HSE06 ΔSCF on r²SCAN geometries gives a bismuth substitutional on zirconium in m-ZrO<sub>2</sub> (charge +1, atom: Bi with 7 O at 2.08 to 2.33 Å, part of the defect) (remark: such values missed their lab check, which had only other elements; the frozen core may make Bi's shifts too large) a Bi 4f core-level binding energy shift relative to substitutional Bi on the Zr site in charge state -1 of 1.53 eV.

DFT-PBEsol predicts that perovskite SrTiO3 with 1 Mg for Ti and 2 La for Sr in 8 formula units (lowest arrangement found, stress-free, space group P1, pseudocubic axes a ≤ b ≤ c) (remark: not checked against measurements; functionals disagree on how polar it is; omits the quantum motion that keeps real SrTiO3 non-polar; includes local shifts around the defects) has a mean Ti polar displacement along the a axis of 0.040 Å, an average polar shift of Ti in the b direction of 0.034 Å and a mean Ti polar displacement along the c axis of 0.050 Å.